Task: estimate the r²SCAN result for SnGeSi2O8 (Imm2) (remark: doubtful: the cell and its end members may not have kept one structure).
Answer: energy of mixing from SnSiO4 and GeSiO4 in the I41md structure 24.73 meV/atom